formula & space group & theory & width of hyperbolic range [eV] & mean interband ε2 from 800 to 2500 nm \\
\hline
La2CoGaC & P4/mmm & r²SCAN & 0.00 & 41 \\
La2Ag3In & Fmmm & r²SCAN & 0.00 & 37 \\